Computed values

r2SCAN meta-GGA gives the recoil ejection of HfF from the surface of fluorinated monoclinic HfO2(-111), with 18.3 F per nm², then modified (O replaced by 2 F: 2.3 per nm²) (kick along the outward surface normal applied to HfF as a unit, 4 Hf-F and 1 Hf-O surface bonds, Hf 2.01 Å beneath the topmost atom, 1.31 nm² supercell, T = 0 K) (remark: not checked against measurements) an energy cost of removing a neutral HfF group with both fragment and surface held rigid of 20.79 eV.
PBEsol on r2SCAN geometries gives the recoil ejection of Ge from the surface of Cl-terminated Ge(100)-(2×1) (one Cl per dimer atom) (outward kick perpendicular to the surface on the Ge atom (4 Ge-Ge surface bonds, 3.28 Å below the top atom), 1.28 nm² supercell at 0 K) (remark: the same calculation in r2SCAN missed its lab check on differences between elements' cohesive energies) an E_removal (neutral Ge to infinite separation, unrelaxed) of 7.18 eV.
PBEsol on r2SCAN geometries predicts that the recoil ejection of H from the surface of H-passivated Si(100)-2×1 (one H on every dimer atom) after an uptake of 1.7 HCl/nm² (H bonded to 1 surface Si atom and 0.56 Å lower than the highest atom, initial velocity along the outward normal, 1.18 nm² supercell, T = 0 K) (remark: the same calculation in r2SCAN missed its lab check on differences between elements' cohesive energies) has an E_removal (neutral H to infinite separation, unrelaxed) of 3.50 eV.
PBEsol on r2SCAN geometries predicts that the recoil ejection of TiCl from the surface of initially bare TiN(100), then modified (N replaced by 3 Cl: 1.4 per nm²) (kick along the outward normal to the group TiCl as a whole with ligands that it shared with its neighbours, which has 4 Ti-N and 3 Cl-Ti bonds to the surface and whose Ti lies 2.53 Å below the highest atom, 0.71 nm² cell at 0 K) (remark: not checked against measurements) has an energy cost of removing a neutral TiCl group with both fragment and surface held rigid of 10.68 eV.
PBEsol on r2SCAN geometries gives the recoil ejection of Br from the surface of initially bare Cu(110), then modified (added Br: 2.8 per nm²) (kick along the outward normal to the Br atom, which has 2 Br-Cu bonds to the surface and is outermost, 0.72 nm² cell at 0 K) (remark: the same calculation in r2SCAN missed its lab check on differences between elements' cohesive energies) an E_removal (neutral Br to infinite separation, unrelaxed) of 3.54 eV.